Calculated properties

Compound & Symmetry & Case & Theory & Vibrational energy ħω of O in the fixed host (lowest of three modes) [meV] & Vibrational energy ħω of O in the fixed host (middle of three modes) [meV] & Vibrational energy ħω of O in the fixed host (highest of three modes) [meV] \\
\hline
diniobium nitride & #162 & O_i, ground-state configuration, O adjacent to 6 Nb and 2 N & r²SCAN & 49 & 49 & 63 \\